Ti3PtN in No. 140 / r2SCAN+rVV10 / mass density 8.67 g/cm^3 / formation energy ΔEcp relative to the most competing phases -45 meV per atom / atomization energy per atom 6.52 eV atom⁻¹ / N(EF) 0.48 per eV per atom
NdInS2 in No. 227 / r2SCAN+rVV10 / mass density 4.95 g/cm^3 / formation energy ΔEcp relative to the most competing phases 152 meV per atom
FrLaO2 in No. 194 / r²SCAN / mass density 7.48 g/cm^3 / formation energy ΔEcp relative to the most competing phases -32 meV per atom
KNa2Au3H9 in No. 139 / r²SCAN / mass density 6.11 g/cm^3 / formation energy ΔEcp relative to the most competing phases 42 meV per atom / atomization energy per atom 2.45 eV atom⁻¹
vanadia in No. 57 / r2SCAN+rVV10 / mass density 4.27 g/cm^3 / formation energy ΔEcp relative to the most competing phases 29 meV per atom / atomization energy per atom 5.92 eV atom⁻¹; vs measured: V2O5 (Pmmn): cohesive energy = 5.56 eV per atom; V2O5 (shcherbinaite, Pmmn): density = 3.36 g/cm³ (synthetic)
NaLi3SiO4 in No. 84 / r²SCAN / mass density 2.45 g/cm^3 / atomization energy per atom 4.93 eV atom⁻¹
BaZnTh2N4 in No. 164 / r2SCAN+rVV10 / mass density 7.94 g/cm^3 / formation energy ΔEcp relative to the most competing phases 60 meV per atom / atomization energy per atom 5.80 eV atom⁻¹
LiSrBr3 in Cmcm / r²SCAN / mass density 4.12 g/cm^3 / formation energy ΔEcp relative to the most competing phases 7 meV per atom / atomization energy per atom 3.62 eV atom⁻¹
rock-salt zirconium mononitride in No. 225 / r²SCAN / mass density 7.25 g/cm^3 / formation energy ΔEcp relative to the most competing phases -124 meV per atom / N(EF) 0.33 per eV per atom; vs measured: density = 7.3 g/cm³ (B1, X-ray)
Ti36Al20N21 in P3m1 / r²SCAN / mass density 4.31 g/cm^3 / formation energy ΔEcp relative to the most competing phases 28 meV per atom / atomization energy per atom 5.73 eV atom⁻¹ / N(EF) 0.43 per eV per atom
Sn4P3S in No. 221 / r²SCAN / mass density 5.63 g/cm^3 / formation energy ΔEcp relative to the most competing phases 61 meV per atom / N(EF) 0.39 per eV per atom
RbKPdTe2 in No. 59 / r2SCAN+rVV10 / mass density 4.86 g/cm^3 / formation energy ΔEcp relative to the most competing phases 1 meV per atom / atomization energy per atom 3.17 eV atom⁻¹